- free-standing 2H-MoSe$_2$ monolayer with an adsorbed Sn atom: DFT-HSE06 (remark: not checked against measurements) binding energy of the free neutral atom to the sheet (positive if bound) 0.73 eV
- beta-gallium oxide, Y$_{\mathrm{Ga}}$ defect, Wyckoff position 4i, 6-fold coordinated by O, average bond length 2.00 Å: DFT-r2SCAN closest yttrium–oxygen distance, charge state 0 2.15 Å, magnitude of the Y displacement from its lattice site for defect charge 0 0.18 Å
- single Al atom on a freestanding h-BN sheet, one layer thick, with one N atom removed, adsorption minimum, atom coming from beneath the sheet: r²SCAN+rVV10 electrons lost by Al according to Bader charge analysis 1.01 e, site-projected moment of Al (Hirshfeld scheme) 0.00 μ_B, M$_{tot}$ 0 μ_B, nearest-neighbor Al–B distance 2.12 Å
- rhombohedral perovskite lanthanum aluminate, V$_{\mathrm{Al}}$–V$_{\mathrm{O}}$ pair, lowest-energy configuration for each charge state: DFT-HSE06 (remark: rough, as the host's stress is far from linear; not checked against measurements) pressure coefficient of the (-1/-2) transition level relative to the valence band maximum 7 meV/GPa, d[E$_C$ − ε(-1/-2)]/dP -16 meV/GPa
- clean (110) facet of W, reaction [C4H10O3P]H* + Hf(NEtMe)4 → [C4H10O3P]Hf(NEtMe)3* + HNEtMe (Hf(NEtMe)4 = tetrakis(ethylmethylamido)hafnium) at a full inhibitor layer of butylphosphonic acid (bound by BuPO3H2 → PC4H10O3* + ½ H2; 5.4 per nm²), less one molecule per cell,, surface cell area 1.48 nm², p = 10 Pa: transition-state theory on r²SCAN+rVV10 (remark: not checked against measurements; a chelated product may be lower; a higher saddle may lie on the way; a product has no bond to the surface, and might desorb; an unconfirmed saddle; the reference layer relaxed to a lower form; the separated products may be too high; with estimated vibrations) log10 of the net rate per site in s⁻¹ at 150 °C, ignoring competing reactions -9.8, log10 of the net rate per site in s⁻¹ at 250 °C, ignoring competing reactions -9.3, log10 of the net rate per site in s⁻¹ at 350 °C, ignoring competing reactions -9.0
- gaseous W(CO)3(N2), name: tricarbonyl(dinitrogen)tungsten: ωB97X-D3(BJ) Hirshfeld atomic charge of W 0.30 e, minimum Hirshfeld charge on a single CO ligand -0.14 e, highest net charge on an individual carbonyl ligand from Hirshfeld population analysis -0.09 e, Hirshfeld charge on the dinitrogen ligand 0.07 e
- a regular O atom near the interface of amorphous Al2O3 on amorphous InGaZnO4, 1.5 Å into the amorphous InGaZnO4 from interface 1, total charge +1, reaction: O-H → H on another O, sought towards the channel's middle: r²SCAN + transition-state theory with a kT/h prefactor (remark: one path at one site in one model; not checked against measurements) log10 of the zero-point-energy-corrected forward reaction frequency in Hz (s⁻¹) at 125 °C 5.4, log10 of the zero-point-energy-corrected forward reaction frequency in Hz (s⁻¹) at 400 °C 8.7, common logarithm of the zero-point-corrected back-reaction rate in s⁻¹ at 125 °C 10.6, common logarithm of the zero-point-corrected back-reaction rate in s⁻¹ at 400 °C 11.8
- amorphous InGaZnO$_4$ quenched at 270 K/ps, In atom (bonded to 5 O; 3.78 Å from the defect) at interstitial H (charge -1; as H on metal; nearest metals In at 1.7 Å, Zn at 3.0 Å, Ga at 3.2 Å, Zn at 3.4 Å and Zn at 3.5 Å): DFT-r2SCAN (remark: not checked against measurements; a learned potential made the glass; usually not the lowest form at this charge; without the cell's charged background, about 0.2 eV higher per unit of positive charge; with the core hole its sign may differ) In 1s XPS binding energy shift (initial-state approximation) referenced to the mean of all In sites in the defect-free film 0.20 eV, initial-state ΔBE(In 1s) vs. the same atom without the defect -0.07 eV
- Si(111), with one H on each top Si atom, band of the antisymmetric C-H stretch of CH3 bonded to C (6 modes per cell) at the reacting site after the step Si-H* + Hf(NEtMe)4 → Si-Hf(NEtMe)3* + HNEtMe, 1.2 nm² cell: rev-vdW-DF2 (remark: not checked against measurements; the product may have lower forms) infrared intensity I$_⊥$ (per cell, field perpendicular to the surface plane) 35 km/mol
- a-InGaZnO (In:Ga:Zn = 3:2:1), In atom (bonded to 5 O; 2.47 Å from the defect) at interstitial H (charge +1; as a hydroxyl; nearest metals In at 2.5 Å, In at 2.7 Å, In at 2.7 Å, In at 2.9 Å and Ga at 2.9 Å): DFT-r2SCAN (remark: such values missed their lab check, which had only other elements; a learned potential made the glass) ¹¹⁵In nuclear quadrupole coupling constant (C_Q) -312 MHz, electric field gradient asymmetry parameter 0.20
- W$_3$NiB$_3$ (Cmcm), r²SCAN geometry, a < b < c setting: DFT-HSE06 ballistic conductance per unit area across the (111) plane 0.477 ×10¹⁵ S/m²
- AlN (P63mc), Ti on Al's site at the I2 stacking fault on (0001), charge +1: DFT-r2SCAN Bader charge of Ti at the site nearest the fault plane 2.04 e, nearest-neighbor distance of Ti on the site nearest the fault plane 1.916 Å, Bader charge of Ti far from the fault 2.05 e, nearest-neighbor distance of Ti far from the fault 1.917 Å
- bare TiSi$_2$ (C54) (001), Mo(CO)6 adsorbed, 1.57 nm² periodic slab model: r²SCAN+rVV10 (remark: includes a rearrangement of the surface; the adsorbed molecule has a nearly broken bond; the slab has a lower form) change in the cell's dipole moment on adsorption (positive if its positive end points outward) -0.83 e Å, adsorption-induced change in work function, ΔW 0.93 eV, zero-point vibrational energy correction to E$_{ads}$ -0.01 eV, entropy change on adsorption (harmonic approximation, 250 °C, 1 bar) -236 J/(mol K)
- CdTe (cadmium telluride) (F$\bar{4}$3m), (110)-oriented surface, Cd atom 0.80 Å beneath the outermost atom of a relaxed 1×1 slab, Cd–Te-terminated on both sides, thickness 18.5 Å, interlayer spacing 2.32 Å at the cleavage plane: DFT-r2SCAN outward displacement from the ideal bulk position -0.59 Å, in-plane displacement from the bulk position 0.49 Å, partial charge from Bader analysis 0.56 e, shortest Cd-Te interatomic distance 2.777 Å
- c-boron nitride, nitrogen vacancies, [defect] = 1×10²⁰ cm⁻³, q = +1, ignoring scattering from mobile carriers: r²SCAN + T-matrix and Boltzmann transport (remark: this method missed its lab check on dopants that give free carriers; the defect's scattering is probably a little low; a lower structure may have been missed; this charge state may not be the stable one) ⟨τ$_{ph}$-def⁻¹⟩ at 3 THz 0.21 ns⁻¹, ⟨τ$_{ph}$-def⁻¹⟩ at 4 THz 0.71 ns⁻¹, ⟨τ$_{ph}$-def⁻¹⟩ at 6 THz 4.5 ns⁻¹, ⟨τ$_{ph}$-def⁻¹⟩ at 8 THz 22 ns⁻¹, ⟨τ$_{ph}$-def⁻¹⟩ at 12 THz 240 ns⁻¹, ⟨τ$_{ph}$-def⁻¹⟩ at 16 THz 130 ns⁻¹
- gaseous NiHCl: ωB97M-V//ωB97X-D3(BJ) ground-state spin multiplicity 3
- diffusion of the Al vacancy along the Σ5 (210)[001] symmetric tilt grain boundary in L12 Al3Sc: DFT-r2SCAN (remark: not checked against measurements) E$_{seg}$ relative to the same defect in bulk Al$_3$Sc (negative = bound) -0.86 eV
- homogeneous gas reaction WO2Cl2 + H2O → WO(OH)2Cl2 (addition route): ωB97X-D3(BJ) Hirshfeld charge of the tungsten atom in the product 0.79 e
- reorganized form of the bare monoclinic HfO$_2$ (001) facet after HBr adsorption to a coverage of 8.5 nm⁻², in-plane supercell area: 1.05 nm2: HSE06//r²SCAN+rVV10 (remark: a rebuilt layer, which a real surface needn't reach) VBM of the upper half of the slab vs. vacuum -8.05 eV, E$_{LUMO}$ − E$_{vac}$ for the upper half of the slab -3.56 eV
- α-In$_2$Se$_3$/α-In$_2$Se$_3$ bilayer (top layer fourfold side up, bottom layer fourfold side down, stacking AbBcA BaCcB), compressive normal stress of 1 GPa across the layers, letters run bottom to top, capital letters denote anions: DFT (LDA) (remark: not checked against measurements; a layer's own planes slip at some shifts, so it may keep its form only by symmetry) vacuum-aligned VBM (upper-side vacuum) -5.007 eV, energy of the conduction band bottom with the top-side vacuum level set to zero -4.617 eV
- Pca2₁ HfO$_2$ with 6.25% Ti on the cation sites, biaxially strained (-1%) (111) film, single Hf$_{30}$Ti$_2$O$_{64}$ SQS, coherent polarization reversal by exchange of the polar and nonpolar spacer layers: r²SCAN+rVV10 mean anion–cation relative displacement 0.587 Å, effective charge of an anion over its travel -1.96 e
- reaction Al(C2H5)3* → Al(C2H5)2* + C2H5* on Al/Ni-terminated NiAl(110) precovered with 6.4 CO per nm², periodic surface cell of 0.94 square nanometres: RPBE//rev-vdW-DF2 (remark: the saddle has no imaginary mode on a rigid slab; it binds differently on the clean surface) ΔE$_a$,app (covered − clean), with gas-phase reference states 1.47 eV
- amorphous oxide of Ga and Zn in the atomic ratio 1:5, Zn atom (bonded to 4 O; 2.95 Å from the defect) at interstitial H (charge -1; as a hydroxyl; nearest metals Zn at 2.4 Å, Zn at 2.4 Å, Zn at 2.4 Å, Ga at 2.9 Å and Zn at 2.9 Å): LAK on r²SCAN geometries (remark: such values missed their lab check; a learned potential made the glass; metals trap two of the electrons, and in HSE06 such forms are almost never as stable as charge +1) ⁶⁷Zn quadrupole coupling constant (C_Q) 21.7 MHz
- elementary step AlH$_2$(acac)* → AlH$_2$* + acac* over the Mo(110) slab, acac: acetylacetonate: harmonic transition-state theory on rev-vdW-DF2 (remark: this method missed its lab check on barriers; DFT didn't follow the whole path) log10 of the forward rate constant in s⁻¹ at 200 °C 9.5, log10 of the forward rate constant in s⁻¹ at 300 °C 10.2, log10 of the forward rate constant in s⁻¹ at 400 °C 10.6, log10 k$_b$ (s⁻¹ per site, unit coverages) at 300 °C 10.4, common logarithm of the reaction probability per molecule striking the surface from the gas at 300 °C 0.0
- gaseous GeCl2(PMe3), name: dichloro(trimethylphosphine)germanium: binary-encounter-Bethe (BEB) theory on Hartree-Fock orbitals with an ωB97M-V threshold (remark: not checked against measurements) total electron ionization (EI) cross-section maximum 21.8 Å², E(σ$_{max}$) for electron-impact ionization 68 eV
- HF on Pt(111): r²SCAN+rVV10//rev-vdW-DF2 (remark: the same calculation in rev-vdW-DF2 missed its lab check) adsorption energy, with more negative values meaning stronger binding -0.24 eV
- (In,Ta)-codoped Hf$_{0.5}$Zr$_{0.5}$O$_2$ in the non-polar Pbcn phase, with In on 6.25% and Ta on 6.25% of cation sites, relaxed lattice parameters and positions (zero stress), one Hf$_{14}$Zr$_{14}$In$_2$Ta$_2$O$_{64}$ SQS, no configurational averaging: r²SCAN+rVV10 ECN(In) 5.9, average length of bonds to In 2.150 Å, ECN(Hf) 5.8, average length of bonds to Hf 2.079 Å, ECN(Zr) 5.8, average length of bonds to Zr 2.095 Å
- CH$_3$CHNCH$_3$ on the Sc/Si-terminated ScSi(010) surface (c < a < b setting): r²SCAN+rVV10//rev-vdW-DF2 (remark: the same calculation in rev-vdW-DF2 missed its lab check; the program warned about an electronic state) adsorption energy, with more negative values meaning stronger binding -1.66 eV, formation energy (gas-phase references: CH$_4$, NH$_3$, H$_2$) 2.25 eV
- reaction Ru(CH3C(O)CC(CH3)O)(acac)2* → Ru(acac)2* + CH3C(O)CC(CH3)O* on Ru/Si-terminated CsCl-type RuSi(110), acac: acetylacetonate: rev-vdW-DF2 (remark: this method puts whole depositions too far uphill) reaction energy with each species adsorbed separately -0.34 eV
- the reaction CH2CNH* → CH2CN* + H* on Si-terminated CoSi2(111): RPBE//rev-vdW-DF2 activation energy (E$_a$) relative to the adsorbed reactant state 1.51 eV, TS energy vs. gas-phase reactant 0.15 eV
- diamond-cubic germanium, C$_{\mathrm{i}}$ defect, total magnetic moment 0 μB for q = 0 and 1 μB for q = -1: DFT-r2SCAN (remark: the spin is unsure; such values missed their lab check) E$_{rel}$ (q = -1, from the q = 0 geometry) 0.20 eV
- the Σ77 (8-23)[11-2] symmetric tilt grain boundary in fcc Cu: DFT-r2SCAN (remark: not checked against measurements) work of separation per unit area 2.96 J/m2